crystal, space group, method, result
Sr2N, R-3m, "optB86b-vdW, for its lowest face", γs 0.43 J/m²; work function 3.32 eV
Li3Y4MgSn4Bi4, "P-42m, tetragonal", "r2SCAN+rVV10, for its lowest face", γs 0.85 J/m²; work function 3.89 eV
Cu3SeS2, "Imm2, orthorhombic", "r2SCAN, for its lowest face", γs 0.51 J/m²; work function 5.93 eV
NaInTe2, "I-42d, tetragonal", "r2SCAN+rVV10, for its lowest face", γs 0.35 J/m²
SrMg2Ga2N4, P4/m, "r2SCAN, for its lowest face", γs 1.19 J/m²; surface IP 3.02 eV
CdI2-type rhodium ditelluride, -, "vdW-DF-cx, for its lowest face", γs 0.45 J/m²; work function 5.07 eV